We ran r2SCAN on V_O+N near the SiO2-on-Si(001) interface (model 3) (z = 0.3 Å into Si, with z = 0 at interface 1) (remark: one site in one model; includes a wider rearrangement of the stack; its depth differs with its charge; not checked against measurements) and found that its N detachment energy to a free atom (electron chemical potential at the Si valence band top, positive if bound) is 6.08 eV.